DFT results

Crystal, Space group, Theory, Remark, Energy of mixing from Pb4MgS3Se2 and Pb4MgTe3Se2 in the I4mm structure [meV/atom]
MgPb₄Te₂SSe₂, I4mm, SCAN+rVV10, doubtful: it includes the strain energy of another functional's geometry, 32.75
Mg₂Pb₈TeS₅Se₄, Amm2, WC, doubtful: it includes the strain energy of another functional's geometry, 22.08